formula, symmetry, method, remark, result
Sc2HfRu3Si3, Amm2, GGA-PBEsol, -, softest optical mode frequency at q = 0 (negative if unstable) 118.3 cm^-1; λ_e-ph 0.377; 300 K electron mean free path 4.459 nm
BaLaF5, C2/c, r2SCAN meta-GGA, without LO-TO splitting, top zone-centre optical mode 419 cm^-1